formula	symmetry	method	ΔE to next VB (same spin) [eV]
MnOF	C2/m	r2SCAN+U	0.08